First-principles data

InAs (space group F-43m) doped with 5.6×10²⁰ cm⁻³ Cl occupying 3.12% of the As sublattice, periodic array of neutral dopants, at the undoped r2SCAN+rVV10 lattice, site symmetry mm2, no spin-orbit coupling
functional: HSE06 on r2SCAN geometries
remark: not checked against measurements; the host is distorted throughout the cell; the conduction band edge is ill-defined
shift of the lowest split CBM level upon doping: -0.964 eV
spectral weight of the lowest level of the split conduction band edge: 18 %
shift with doping of the next-to-lowest level of the split conduction band minimum (CBM): -0.359 eV
spectral weight of the first excited sublevel of the split conduction band minimum (CBM): 7 %
shift ΔE of the third-lowest CBM-derived level upon doping: 0.284 eV
spectral weight of the third-lowest component of the split conduction band edge: 66 %

AlP (space group F-43m) doped with 3.8×10²⁰ cm⁻³ Te occupying 1.56% of the P sublattice, periodically doped with neutral impurities, r2SCAN cell parameters from before doping, excluding SOC
functional: LAK on r2SCAN geometries
remark: not checked against measurements
shift of the lowest split CBM level upon doping: -0.117 eV
spectral weight of the lowest level of the split conduction band edge: 33 %
shift with doping of the next-to-lowest level of the split conduction band minimum (CBM): 0.005 eV
spectral weight of the first excited sublevel of the split conduction band minimum (CBM): 67 %

heavily fluorine-doped GaN (P63mc, 2.78% of the nitrogen replaced, 1.2×10²¹ dopant atoms/cm³), neutral dopants repeated periodically, r2SCAN lattice constants of the undoped host, site symmetry m (C_s), SOC neglected
functional: r2SCAN
remark: not checked against measurements; another form is close in energy, and other methods may prefer it; the conduction band edge is ill-defined
shift of the lowest split CBM level upon doping: -1.512 eV
spectral weight of the lowest level of the split conduction band edge: 24 %
shift with doping of the next-to-lowest level of the split conduction band minimum (CBM): 0.393 eV
spectral weight of the first excited sublevel of the split conduction band minimum (CBM): 72 %

sulfur-doped 4H-SiC (P6_3mc) containing 1.3×10²¹ cm⁻³ of substitutional S_Si (2.78% of that sublattice), neutral dopants in a periodic supercell, hexagonal site with 4 C neighbours, lattice fixed at the undoped host's r2SCAN values, site symmetry m, without spin-orbit coupling
functional: HSE06 on r2SCAN geometries
remark: not checked against measurements; another form is close in energy, and other methods may prefer it
shift of the lowest split CBM level upon doping: -1.719 eV
spectral weight of the lowest level of the split conduction band edge: 9 %
shift with doping of the next-to-lowest level of the split conduction band minimum (CBM): -0.004 eV
spectral weight of the first excited sublevel of the split conduction band minimum (CBM): 51 %
shift ΔE of the third-lowest CBM-derived level upon doping: 0.050 eV
spectral weight of the third-lowest component of the split conduction band edge: 21 %

3C-SiC (F-43m) with Zn on 3.12% of the C sites (1.5×10²¹ cm⁻³), periodic array of neutral dopants, at the undoped r2SCAN lattice, no spin-orbit coupling
functional: r2SCAN
remark: not checked against measurements
shift upon doping of the lowest component of the split minority-spin CBM: -0.029 eV
spectral weight of the lowest level of the split conduction band edge (minority spin): 30 %
shift of the second-lowest minority-spin CBM-derived level upon doping: 0.182 eV
host CBM character of the second-lowest CBM-derived minority-spin level: 64 %

InP (F-43m) with Pb on 1.56% of the In sites (3.1×10²⁰ cm⁻³), periodic array of neutral dopants, at the undoped r2SCAN+rVV10 lattice, no spin-orbit coupling
functional: TASK on r2SCAN geometries
remark: not checked against measurements; the conduction band edge is ill-defined
shift upon doping of the lowest component of the split minority-spin CBM: -0.503 eV
spectral weight of the lowest level of the split conduction band edge (minority spin): 19 %
shift of the second-lowest minority-spin CBM-derived level upon doping: 0.069 eV
host CBM character of the second-lowest CBM-derived minority-spin level: 80 %

MgZnO2 (Pmc21) with Sn on 12.5% of the Zn sites (2.6×10²¹ cm⁻³), ordered alloy, periodic array of neutral dopants, at the undoped r2SCAN lattice, no spin-orbit coupling
functional: LAK on r2SCAN geometries
remark: not checked against measurements; the host is distorted throughout the cell; the conduction band edge is ill-defined
shift of the lowest split CBM level upon doping: -1.757 eV
spectral weight of the lowest level of the split conduction band edge: 44 %
shift with doping of the next-to-lowest level of the split conduction band minimum (CBM): 1.081 eV
spectral weight of the first excited sublevel of the split conduction band minimum (CBM): 49 %

β-Ga2O3 (C2/m) with P on 4.17% of the Ga sites (1.6×10²¹ cm⁻³), periodic array of neutral dopants, site beside 4 O, at the undoped r2SCAN lattice, site symmetry m, no spin-orbit coupling
functional: r2SCAN
remark: not checked against measurements; another form is close in energy, and other methods may prefer it; the conduction band edge is ill-defined
shift of the lowest split CBM level upon doping: -0.888 eV
spectral weight of the lowest level of the split conduction band edge: 44 %
shift with doping of the next-to-lowest level of the split conduction band minimum (CBM): 0.522 eV
spectral weight of the first excited sublevel of the split conduction band minimum (CBM): 52 %

3C-SiC (F-43m) with O on 1.56% of the Si sites (7.6×10²⁰ cm⁻³), periodic array of neutral dopants, at the undoped r2SCAN lattice, site symmetry mm2, no spin-orbit coupling
functional: r2SCAN
remark: not checked against measurements
doping-induced shift of the lowest sublevel of the split conduction band edge (majority spin): 0.073 eV
spectral weight of the lowest-energy component of the split conduction band edge E_c for majority-spin electrons: 65 %
doping-induced shift of the second-lowest sublevel of the split conduction band edge (majority spin): 0.154 eV
majority-spin weight of the second-lowest level split from the CBM: 30 %

bulk BP (F-43m) in which O substitutes for 3.12% of the P (N_O = 1.3×10²¹ cm⁻³), neutral impurities periodically arranged on sites of 3m symmetry, undoped crystal's r2SCAN cell dimensions, no spin-orbit interaction
functional: LAK on r2SCAN geometries
remark: not checked against measurements
shift upon doping of the lowest component of the split minority-spin CBM: -0.131 eV
spectral weight of the lowest level of the split conduction band edge (minority spin): 47 %
shift of the second-lowest minority-spin CBM-derived level upon doping: 0.173 eV
host CBM character of the second-lowest CBM-derived minority-spin level: 38 %
ΔE on doping of the third-lowest level into which the CB edge splits, minority spin: 0.516 eV
SW of the third-lowest conduction-band-edge sublevel, minority spin: 11 %

heavily lead-doped GaN (P63mc, 2.78% of the gallium replaced, 1.2×10²¹ dopant atoms/cm³), periodically doped with neutral impurities, r2SCAN cell parameters from before doping, excluding SOC
functional: LAK on r2SCAN geometries
remark: not checked against measurements; the conduction band edge is ill-defined
doping-induced shift of the lowest sublevel of the split conduction band edge (majority spin): -0.969 eV
spectral weight of the lowest-energy component of the split conduction band edge E_c for majority-spin electrons: 43 %
doping-induced shift of the second-lowest sublevel of the split conduction band edge (majority spin): 0.442 eV
majority-spin weight of the second-lowest level split from the CBM: 56 %

SiGe (F-43m) with V on 6.25% of the Si sites (1.5×10²¹ cm⁻³), ordered alloy, periodic array of neutral dopants, at the undoped r2SCAN lattice, no spin-orbit coupling
functional: TASK on r2SCAN geometries
remark: not checked against measurements; the conduction band edge is ill-defined
doping-induced shift of the lowest sublevel of the split conduction band edge (majority spin): -0.030 eV
spectral weight of the lowest-energy component of the split conduction band edge E_c for majority-spin electrons: 42 %
doping-induced shift of the second-lowest sublevel of the split conduction band edge (majority spin): 0.413 eV
majority-spin weight of the second-lowest level split from the CBM: 45 %

InSb (space group F-43m) doped with 9.0×10²⁰ cm⁻³ C occupying 6.25% of the In sublattice, periodically arranged neutral impurities, cell dimensions from r2SCAN+rVV10 for the undoped crystal, no spin-orbit interaction
functional: HSE06 on r2SCAN geometries
remark: not checked against measurements; its carriers are neither clearly free nor bound; the conduction band edge is ill-defined
doping-induced shift of the lowest sublevel of the split conduction band edge (majority spin): -0.871 eV
spectral weight of the lowest-energy component of the split conduction band edge E_c for majority-spin electrons: 59 %
doping-induced shift of the second-lowest sublevel of the split conduction band edge (majority spin): 1.029 eV
majority-spin weight of the second-lowest level split from the CBM: 36 %

InSb (space group F-43m) doped with 4.5×10²⁰ cm⁻³ N occupying 3.12% of the Sb sublattice, periodically arranged neutral impurities, cell dimensions from r2SCAN+rVV10 for the undoped crystal, no spin-orbit interaction
functional: TASK on r2SCAN geometries
remark: not checked against measurements; the doped cell's gap is inverted; the doped cell is a semimetal
shift of the lowest split CBM level upon doping: -0.582 eV
spectral weight of the lowest level of the split conduction band edge: 64 %
shift with doping of the next-to-lowest level of the split conduction band minimum (CBM): 0.555 eV
spectral weight of the first excited sublevel of the split conduction band minimum (CBM): 26 %

2H-phase MoSe2 (P63/mmc) with 4.17% Zr-for-Mo substitution (dopant concentration 6.7×10²⁰ cm⁻³), ordered uncharged dopants in a bulk layered crystal, r2SCAN+rVV10-optimized lattice of the undoped material, spin-orbit effects ignored
functional: LAK on r2SCAN+rVV10 geometries
remark: not checked against measurements
shift of the lowest split CBM level upon doping: -0.011 eV
spectral weight of the lowest level of the split conduction band edge: 40 %
shift with doping of the next-to-lowest level of the split conduction band minimum (CBM): 0.055 eV
spectral weight of the first excited sublevel of the split conduction band minimum (CBM): 31 %
shift ΔE of the third-lowest CBM-derived level upon doping: 0.113 eV
spectral weight of the third-lowest component of the split conduction band edge: 23 %

Cd-doped GaAlAs2 (P-4m2, 3.12% of Ga sites substituted, 3.4×10²⁰ cm⁻³), ordered alloy, periodically repeated neutral dopants, lattice constants fixed at the undoped r2SCAN values, no SOC
functional: r2SCAN
remark: not checked against measurements
shift of the lowest split CBM level upon doping: 0.027 eV
spectral weight of the lowest level of the split conduction band edge: 84 %
shift with doping of the next-to-lowest level of the split conduction band minimum (CBM): 0.145 eV
spectral weight of the first excited sublevel of the split conduction band minimum (CBM): 12 %

Si_Ti-doped cubic SrTiO3 (Pm-3m) at 6.25% Ti-site occupancy (1.0×10^21 cm^-3), periodically doped with neutral impurities, r2SCAN cell parameters from before doping, excluding SOC
functional: HSE06 on r2SCAN geometries
remark: not checked against measurements
shift of the lowest split CBM level upon doping: 0.032 eV
spectral weight of the lowest level of the split conduction band edge: 89 %
shift with doping of the next-to-lowest level of the split conduction band minimum (CBM): 0.253 eV
spectral weight of the first excited sublevel of the split conduction band minimum (CBM): 8 %

Sb-doped 2H-WSe2 (P63/mmc, 6.25% of Se sites substituted, 2.0×10²¹ cm⁻³), ordered uncharged dopants in a bulk layered crystal, r2SCAN+rVV10-optimized lattice of the undoped material, spin-orbit effects ignored
functional: LAK on r2SCAN+rVV10 geometries
remark: not checked against measurements
shift upon doping of the lowest component of the split minority-spin CBM: 0.042 eV
spectral weight of the lowest level of the split conduction band edge (minority spin): 82 %
shift of the second-lowest minority-spin CBM-derived level upon doping: 0.179 eV
host CBM character of the second-lowest CBM-derived minority-spin level: 8 %

ZnTe (F-43m) with In on 6.25% of the Zn sites (1.1×10²¹ cm⁻³), periodic array of neutral dopants, at the undoped r2SCAN+rVV10 lattice, no spin-orbit coupling
functional: HSE06 on r2SCAN geometries
remark: not checked against measurements; its carriers are neither clearly free nor bound; the conduction band edge is ill-defined
doping-induced shift of the lowest sublevel of the split conduction band edge (majority spin): -0.696 eV
spectral weight of the lowest-energy component of the split conduction band edge E_c for majority-spin electrons: 37 %
doping-induced shift of the second-lowest sublevel of the split conduction band edge (majority spin): 0.150 eV
majority-spin weight of the second-lowest level split from the CBM: 60 %

2H-phase MoTe2 (P63/mmc) with 4.17% Hf-for-Mo substitution (dopant concentration 5.4×10²⁰ cm⁻³), bulk layered host, neutral dopants in periodic supercell geometry, lattice held at undoped r2SCAN+rVV10 values, site sym. mm2, w/o SOC
functional: TASK on r2SCAN+rVV10 geometries
remark: not checked against measurements; another form is close in energy, and other methods may prefer it
doping-induced shift of the lowest sublevel of the split conduction band edge (majority spin): -0.392 eV
spectral weight of the lowest-energy component of the split conduction band edge E_c for majority-spin electrons: 7 %
doping-induced shift of the second-lowest sublevel of the split conduction band edge (majority spin): -0.056 eV
majority-spin weight of the second-lowest level split from the CBM: 18 %
majority-spin ΔE_CB of the third-lowest split conduction band edge level on doping: 0.011 eV
w_3 of the split conduction band minimum (majority spin): 51 %

Ge (Fd-3m) with Zn on 3.12% of the Ge sites (1.4×10²¹ cm⁻³), periodic array of neutral dopants, at the undoped r2SCAN lattice, no spin-orbit coupling, conduction band edge taken at L
functional: r2SCAN
remark: not checked against measurements
shift of the lowest split CBM level upon doping: 0.109 eV
spectral weight of the lowest level of the split conduction band edge: 73 %
shift with doping of the next-to-lowest level of the split conduction band minimum (CBM): 0.437 eV
spectral weight of the first excited sublevel of the split conduction band minimum (CBM): 19 %

monoclinic β polymorph of Ga2O3 (C2/m) with Ga-site Ta doping (site fraction 4.17%, dopant density 1.6×10²¹/cm³), charge-neutral periodic doping, site bonded to 6 oxygen atoms, cell fixed to the undoped r2SCAN lattice, dopant site symmetry m, no spin-orbit interaction
functional: LAK on r2SCAN geometries
remark: not checked against measurements
doping-induced shift of the lowest sublevel of the split conduction band edge (majority spin): -0.093 eV
spectral weight of the lowest-energy component of the split conduction band edge E_c for majority-spin electrons: 56 %
doping-induced shift of the second-lowest sublevel of the split conduction band edge (majority spin): 0.178 eV
majority-spin weight of the second-lowest level split from the CBM: 42 %

lead-doped 4H-SiC (P6_3mc) containing 3.0×10²¹ cm⁻³ of substitutional Pb_C (6.25% of that sublattice), r2SCAN cell dimensions of the dopant-free crystal, periodic neutral dopants, h site 4-fold coordinated by Si, local point group 3m, spin-orbit effects excluded
functional: LAK on r2SCAN geometries
remark: not checked against measurements; the structure may be peculiar to so small a cell; another form is close in energy, and other methods may prefer it; the doped cell is a semimetal; the conduction band edge is ill-defined
shift of the lowest split CBM level upon doping: -3.255 eV
spectral weight of the lowest level of the split conduction band edge: 8 %
shift with doping of the next-to-lowest level of the split conduction band minimum (CBM): -0.358 eV
spectral weight of the first excited sublevel of the split conduction band minimum (CBM): 15 %
shift ΔE of the third-lowest CBM-derived level upon doping: 0.026 eV
spectral weight of the third-lowest component of the split conduction band edge: 29 %

3C-SiC (F-43m) with S on 6.25% of the Si sites (3.0×10²¹ cm⁻³), periodic array of neutral dopants, at the undoped r2SCAN lattice, site symmetry 3m, no spin-orbit coupling
functional: HSE06 on r2SCAN geometries
remark: not checked against measurements; another form is close in energy, and other methods may prefer it; the conduction band edge is ill-defined
shift of the lowest split CBM level upon doping: -2.170 eV
spectral weight of the lowest level of the split conduction band edge: 7 %
shift with doping of the next-to-lowest level of the split conduction band minimum (CBM): -1.266 eV
spectral weight of the first excited sublevel of the split conduction band minimum (CBM): 8 %
shift ΔE of the third-lowest CBM-derived level upon doping: 0.091 eV
spectral weight of the third-lowest component of the split conduction band edge: 65 %